r²SCAN gives Y2Pt4Zn5 (Fmmm) a Pt-site Vzz of -6.02 ×10²¹ V/m² and a quadrupole asymmetry parameter for platinum of 0.17. r²SCAN predicts that In4Sn (C2/m, monoclinic) has an energy above the hull (EAH) of 62 meV atom⁻¹. r2SCAN+rVV10 with HSE06 band edges predicts that tetragonal ZrO2(001) grown on PbTe(100) (remark: this method missed its lab check) has a conduction band offset (ZrO2 relative to PbTe) of 1.66 eV. r2SCAN + SOC predicts that holes in Y2Ge2O7 (P43212) (remark: The holes are so heavy that they may hop rather than move in bands, which the calculation assumes) has a (PF/τ)_max (900 K) of 8.5 ×10¹⁰ W/(m K² s). r²SCAN gives Yb in contact with InAs(110) an interface energy of -3.50 J m-2. r2SCAN+rVV10 predicts that Cs2Li2US4 (C2/m) has a mean energy of the filled cesium 5p states measured from the valence band edge of -9.15 eV and a mean energy of the filled uranium 5f states measured from the valence band edge of -0.85 eV. GW (G0W0 from r2SCAN) gives thallium metavanadate (Pbcm, orthorhombic) a theoretical energy gap of 4.61 eV. r²SCAN gives Na3FeSe3 (P21/c, monoclinic) a Néel point of 30 K and a lowest magnon propagation speed of 2.5 km/s. HSE predicts that Se on P's site in black P (Cmce) has a (+/0) donor level below the conduction band of 0.38 eV, a (0/-) acceptor level above the valence band of 0.48 eV and a (0/-) acceptor level below the conduction band of 0.06 eV. r2SCAN + SOC predicts that MnRh3In2 (P-3m1, trigonal) has a MAE density of -0.0061 MJ/m³ and a magnetic anisotropy energy (MAE) of -0.0036 meV per magnetic atom. r2SCAN + SOC predicts that Ni2RhCu6 (P-6m2, hexagonal) has a Rh orbital magnetic moment (spin quantization axis along c) of -0.002 μ_B and an orbital contribution to the Rh magnetic moment with spins oriented along the a axis of 0.042 μ_B. r²SCAN gives ScZr2Au (P4mm, tetragonal) a size of the Au NMR quadrupolar coupling CQ of 209 MHz and a highest ν_NQR(Au) of 105 MHz. r²SCAN predicts that YPt (Cmcm, orthorhombic) has a Pt-site Vzz of -14.6 ×10²¹ V/m² and a quadrupole asymmetry parameter for platinum of 0.99. r²SCAN predicts that LaPt4Au (F-43m) has a Pt-site Vzz of -18.4 ×10²¹ V/m², a quadrupole asymmetry parameter for platinum of 0.00 and an Au-site Vzz of 0.00 ×10²¹ V/m². r2SCAN + SOC gives CrMn3 (P4/mmm, tetragonal) a Cr orbital magnetic moment (spin quantization axis along c) of -0.016 μ_B and an orbital contribution to the Cr magnetic moment with spins oriented along the a axis of -0.017 μ_B. r2SCAN+rVV10 shifted to the HSE06 gap gives Cs2RbUBr8 (P2/m, monoclinic) a direct contribution to the absorption coefficient at 589 nm of 4.1 per μm. r2SCAN with HSE06 band edges predicts that La substituting for Ba in cubic barium tin oxide (at the defect's most favorable μ limit) (remark: further charges may be stable; Its formation energy is below zero at every Fermi level, so either the crystal takes up this defect in bulk, or a competing phase that would limit it isn't listed) has a ΔEf(q = +1) with the Fermi energy at the VBM of -2.63 eV and a ΔEf(q = 0) with the Fermi energy at the VBM of -0.12 eV. r2SCAN + SOC gives HfTiMn2 (P4/mmm) a MAE density of 0.37 MJ/m³ and a magnetic anisotropy energy (MAE) of 0.075 meV per magnetic atom. r2SCAN+rVV10 predicts that KHg2RhCl8 (P-1) has a Hg-site Vzz of -26.9 ×10²¹ V/m² and a quadrupole asymmetry parameter for mercury of 0.76. r²SCAN gives SrNiN (P4/mmm) a bulk modulus of 94 GPa. r2SCAN with HSE06 band edges predicts that Fe substituting for Mg in SrMg2N2 (P-3m1, trigonal) (at the defect's most favorable μ limit) has a formation energy with the Fermi level at midgap of 0.98 eV. r²SCAN predicts that Ca4Bi2O9 (P-3c1) has a Fröhlich α (holes) of 4.21, a polaronic binding energy of a hole of 284 meV and an effective mass of the hole polaron of 14 mₑ. r2SCAN with HSE06 band edges gives S substituting for O in witherite (barium carbonate) (Pnma, orthorhombic) (Wyckoff 4c, x = 0.09, y = 0.25, z = 0.6, in the chemical potential limit that most favors the defect) (remark: further charges may be stable) a ΔEf(q = +1) with the Fermi energy at the VBM of -0.41 eV and a ΔEf(q = 0) with the Fermi energy at the VBM of 0.85 eV. r2SCAN + SOC predicts that C36 ZrFe2 (P63/mmc) has a MAE density of -0.016 MJ/m³ and a magnetic anisotropy energy (MAE) of -0.0023 meV per magnetic atom. r2SCAN+rVV10 gives InGa4Sb5 (R3m) a phonon free energy Fph(200 K) of -5 meV atom⁻¹. r²SCAN gives MnPt6Cu (Fm-3m, cubic) a Pt-site Vzz of 6.45 ×10²¹ V/m² and a quadrupole asymmetry parameter for platinum of 0.77. r²SCAN gives Cs3VO(CO3)(O2)2 (Cm) (at 300 K) a κL along a of 0.47 W m-1 K-1 and a lattice thermal conductivity κl in the c direction of 0.64 W m-1 K-1. r2SCAN + SOC gives Mg5Co (C2/m) a MAE density of 0.013 MJ/m³ and a magnetic anisotropy energy (MAE) of 0.0094 meV per magnetic atom. r2SCAN + SOC predicts that CrNiRhIr (Pmm2, orthorhombic) has a Rh orbital magnetic moment (spin quantization axis along c) of 0.045 μ_B and an Ir orbital magnetic moment (spin quantization axis along c) of 0.124 μ_B. r2SCAN+rVV10 gives La2AlTe (Cmcm, orthorhombic) a plasma energy ħω_p of 2.12 eV, an rms band velocity at the Fermi level of 3.81 ×10⁵ m/s, a product of resistivity and mean free path of 44.0 ×10⁻¹⁶ Ω m², a ħω_p,min of 0.68 eV, a largest principal plasma frequency of 2.98 eV and a ρλ along the most favorable axis of 22.9 ×10⁻¹⁶ Ω m². r2SCAN with HSE06 band edges gives Mg substituting for Cu in chalcopyrite CuBS2 (at the defect's most favorable μ limit) a ΔEf(q = -1) with the Fermi energy at the VBM of 5.45 eV. r2SCAN+rVV10 with HSE06 band edges predicts that monolayer BiBrTe stacked on monolayer arsenene has a conduction band offset (BiBrTe relative to arsenene) of -1.061 eV.